HSE06 on r²SCAN geometries gives an In atom (neighbours O at 2.09, 2.10, 2.15, 2.18 and 2.22 Å; nearest metal Zn at 3.21 Å; 3.49 Å from the defect) at an O vacancy with one H 4.1 Å away (charge 0; as H on metal; the missing O was bonded to 2 In and 1 Zn; the metals nearest to the vacant site are In at 1.8 Å, In at 1.9 Å, Zn at 2.2 Å, Zn at 2.5 Å and In at 3.5 Å) in low-density amorphous InGaZnO4 (5.24 g/cm³) (remark: not checked against measurements; a learned potential made the glass; this method's Ga and In couplings were 30 to 70% too small in two measured radicals; the isotropic part lacks core polarization; this form is never the stable one in HSE06) an isotropic ¹¹⁵In hyperfine coupling of 53.3 MHz, a principal ¹¹⁵In hyperfine value (smallest in size) of 52.4 MHz, a principal ¹¹⁵In hyperfine value (middle in size) of 53.0 MHz and a principal ¹¹⁵In hyperfine value (largest in size) of 54.6 MHz.